When a Sc dopant on a Si site (Sc_Si) in beta-Si3N4 (M_tot = 1 μ_B at q = 0, M_tot = 0 μ_B at q = -1) is calculated with HSE06 + one-dimensional multiphonon theory (remark: from an extrapolated curve; near or past the s-wave limit, so it only shows fast capture; such values missed their lab check badly, and real capture can be far faster), the σp (direct multiphonon, 300 K, q = -1) is 1.8e-13 cm², the σp (direct multiphonon, 150 K, q = -1) is 3.8e-13 cm², the σp (direct multiphonon, 450 K, q = -1) is 1.1e-13 cm², the hole capture coefficient Cp at room temperature by direct multiphonon capture, initial charge state -1 is 2.1e-06 cm³/s and the activation energy of the hole capture cross section near 300 K for charge state -1 is -0.03 eV.
When the reaction Si2H6* + F* → SiH3SiH2* + HF* on Si-terminated Mo3Si(110) is calculated with RPBE//rev-vdW-DF2 (remark: an adsorbate has partly split), the ETS − EIS, with the reactants adsorbed separately as the initial state is 1.37 eV.